## CdZnO2 (Cm), input geometry with Cm symmetry, configuration 1
DFT-r2SCAN results
lattice parameter a: 11.00 Å
unit-cell parameter b: 6.835 Å
length of lattice vector c: 8.101 Å
density: 6.215 g/cm^3
mean NN distance: 2.038 Å
conventional-cell β: 132.6 deg

## CoPt2NiGe4 (Pm)
vdW-DF-C09 results
calculated energy band gap: 0.00 eV

## BaCaCd4Sb4 (P2/m)
PET-OMat-S (machine-learned potential) results
mean atomic volume: 31.7 Å³/atom

## AgNi2Al (F-43m), at 6 GPa
DFT (LDA) results
near-Fermi-level density of states (DOS, window half-width ≈ 0.2 eV): 0.537 states/eV per atom
Fermi velocity averaged over the Fermi surface: 5.944 10⁵ m/s

## Ag3FBr2 (P-3m1)
RPBE results
calculated lowest direct bandgap: 0.559 eV

## Mg2SSe (P3m1), -1% uniaxial strain along [0001]
PBE0@PBE results
calculated energy band gap: 4.58 eV

## AlB2Sb3 (P-6m2)
PBE+D3(BJ) results
formation energy per atom: 0.57 eV atom⁻¹

## anatase-type SnO2, -3% (100) biaxial strain
DFT-PBEsol results
length of lattice vector c: 9.957 Å
density: 6.311 g/cm^3
mean NN distance: 2.016 Å
minimum first-shell distance around Sn: 2.004 Å
longest Sn bond length in the first coordination shell: 2.082 Å
perpendicular strain ε_⊥ along the (100) normal: 1.905 %
experiment: unstrained SnO2 (cassiterite, P42/mnm): density 6.99 g/cm³ (gem-quality mineral)

## AuCu3Sn4 (C2/m)
DFT-PBE results
near-Fermi-level density of states (DOS, window half-width ≈ 0.2 eV): 0.340 states/eV per atom

## NbMoO5 (Amm2)
DFT-PBEsol results
formation energy per atom: -2.36 eV atom⁻¹

## TiS2, freestanding sheet
DFT-PBE results
conduction band minimum below the vacuum level: 5.72 eV

## HfZrCl8 (P2), at p = 2 GPa
PBE+D3(BJ) results
longest Zr bond length in the first coordination shell: 2.652 Å
relative volume variation: -10.29 %

## HfGeO4 (P4/nbm)
DFT (LDA) results
remark: doubtful
direction-averaged hole mass m_h (harmonic mean): 1.942 m_e

## CaTi2O4 (Cmcm), +1.6% uniaxial strain along [010]
PBEsol+U results
near-Fermi-level density of states (DOS, window half-width ≈ 0.4 eV): 0.381 states/eV per atom

## Ru2IrCo (P3m1), +2% biaxial strain in the (0001) plane, other dimensions held
DFT-PBE results
mean NN distance: 2.621 Å
minimum first-shell distance around Ru: 2.590 Å
longest Ru bond length in the first coordination shell: 2.759 Å

## Ag2Se (Cmce)
MACE-MPA-0 (machine-learned potential) results
formation energy per atom: -0.04 eV atom⁻¹
experiment: Ag2Se (P212121): formation enthalpy -38 kJ/mol, or -0.131 eV/atom (298 K)